| compound | symmetry | system | functional | density of states within about 0.4 eV of the Fermi level [states/eV per atom] |
|---|---|---|---|---|
| Sr3LaIn4 | P4/mmm | - | WC | 0.615 |
| BaAu8Zn4 | C2/m | Ag on the Au site (AgAu) (14-fold site), 1 in every 16 substituted | r²SCAN | 0.286 |
| Au2CuSn3 | Cmcm | - | HSE | 0.319 |
| Au3InSbBi | P2_1/m | - | r²SCAN | 0.406 |